Calculations on a neutral F vacancy (site 4 of 4) in GaF3 (Cmcm) (24-atom cell) with DD-r²SCANH yield a calculated largest gap near E_F of 6.100 eV, a calculated E_gap (HOMO-LUMO) of 4.397 eV, a net spin magnetization integrated over the cell of 1 μB and a largest local magnetic moment (spin contribution) of 0.389 μB. Experimentally, undoped GaF3 (R-3c) has a band gap of 9.8 eV.